Calculated properties

Calculations on an O atom (bonded to 1 In and 3 Zn; 3.58 Å from the defect) at interstitial H (charge -1; as a hydroxyl; nearest metals Zn at 2.4 Å, Zn at 2.9 Å, In at 2.9 Å, Zn at 2.9 Å and In at 3.0 Å) in amorphous In-Zn-O with In:Zn = 1:3 with LAK on r2SCAN geometries (remark: such values missed their lab check; a learned potential made the glass; it may ionize in a larger cell; metals trap two of the electrons, and in HSE06 such forms are almost never as stable as charge +1; includes a lasting rearrangement of the glass) yield a C_Q(¹⁷O) of 2.47 MHz. With ωB97X-D3(BJ), we obtain for the entrance-channel complex of the gas-phase Nb(CH₃O)₂Cl₃ + CH₃OH → Nb(CH₃O)₃Cl₂ + HCl protolysis (total electron spin 0) a S_rel (298 K, 1 bar, separated reactants as zero) of -155.5 J/(mol K) and a Hirshfeld charge of the first reactant fragment of -0.16 e. Calculations on the reaction (O)2InMe* + H2O → (O)2In(OH)* + CH4 (co-reactant's ligand exchange; following O-H* + InMe3 → O-InMe2* + CH4 and then O-H* + O-InMe2* → (O)2InMe* + CH4; the grafted In is bonded to three O of the surface) on hydroxylated (111) surface of bixbyite-type In₂O₃, bearing 3.4 bridging OH groups per square nanometre (1.78 nm² surface cell) with transition-state theory on HSE06-D3(BJ)//r2SCAN+rVV10 (remark: r2SCAN+rVV10 missed its lab check on barriers; the barrier may be largely the molecule's release from another site) yield a log10 r (r in s⁻¹ per free site), from the gas phase at 1 Torr and 200 °C of -8.5, a log10 r (r in s⁻¹ per free site), from the gas phase at 1 Torr and 300 °C of -6.6, a log10 r (r in s⁻¹ per free site), from the gas phase at 1 Torr and 400 °C of -5.2, a log10 of the rate constant in s⁻¹ from the adsorbed state at 100 °C of -11.6, a log10 of the rate constant in s⁻¹ from the adsorbed state at 200 °C of -6.3 and a log10 of the rate constant in s⁻¹ from the adsorbed state at 300 °C of -2.8. With RPBE on r2SCAN geometries, we obtain for one impact of a neutral 25 eV Ar atom on bare α-quartz SiO2(0001), closed by siloxane bridges (incident along the normal, on a line that passes 1.66 Å from O at the top and 1.59 Å from O 0.2 Å below the top, slab at 0 K, at the moment of the greatest force on the projectile) (remark: not checked against measurements; one trajectory, not a mean) a potential energy relative to the slab at rest and the projectile at infinity of 8.21 eV. Calculations on a P–Mn defect pair (PN–MnGa) in GaN (charge +1, spin 3/2, about Cs symmetry, nucleus: Mn with 3 N at 1.88 to 1.89 Å and 1 P at 2.21 Å, part of the defect and with the most spin) with HSE06 (remark: transition-metal guests' couplings missed their lab check; the orbital term is left out, and may be large) yield an isotropic ⁵⁵Mn HFC a_iso of -67.4 MHz and a uniaxial hyperfine parameter b of manganese-55 (defined by A∥ = a + 2b) of -8.86 MHz. Calculations on the reaction Ti(N(CH3)2)2Cl2* → Ti(CH3NCH2)(N(CH3)2)Cl2* + H* on Al-terminated Al3Ti(110) precovered with 2.9 N(CH3)2 per nm² (surface cell area 1.4 nm²) with r2SCAN+rVV10//rev-vdW-DF2 (remark: the same calculation in rev-vdW-DF2 missed its lab check on clean surfaces' barriers; the layer rearranges into a higher form than its reference, and a lower one may exist; may include the slab's own magnetism; the program warned about an electronic state) yield an activation energy from the adsorbed reactant of 1.40 eV. With RPBE, we obtain for CoSi (P213) (B20 structure, in shear on (001) along [100], other stresses relaxed) a Cauchy shear stress at 18.5% shear strain of 16.0 GPa, a Cauchy shear stress at 19.2% shear strain of 15.9 GPa, a Cauchy shear stress at 20.1% shear strain of 15.5 GPa and a Cauchy shear stress at 21% shear strain of 14.6 GPa. With HSE06 ΔSCF on r2SCAN+rVV10 geometries, we obtain for a surface Al atom (bonded to 5 O; 2.4 Å below the adsorbate-free surface's top heavy atom) beside intact adsorbed AlCl3 on pristine surface of amorphous Al₂O₃ (coverage = 0.90/nm2) (remark: its lab check passed, but had no case like this; one small patch, and a learned potential made the glass; partly dissociated, with a bond stretched by over 18%; its calibration, in a metal, may not carry over; a bond of the surface opens) a binding energy Eb of the aluminum 2p3/2 level with respect to the vacuum level of the surface without adsorbates (calibrated to one measured line) of 80.44 eV.